Calculated properties

With DFT (PBEsol), we obtain for a neutral H interstitial in YTiGe (space group P4/nmm) (24-atom cell) a density of states within about 0.4 eV of the Fermi level of 0.983 states/eV per atom.
With MS2, we obtain for the (100) surface plane of As2Nb (space group C2/m) (8.1 Å film) a density of states within about 0.2 eV of the Fermi level of 0.438 states/eV per atom.